First-principles data

[DFT-PBEsol] tetragonal Al2PSb (I-42d, No. 122), Sn dopant on a Sb site (Sn_{Sb}), 1 of 16 replaced: substitution energy E_sub = 1.43 eV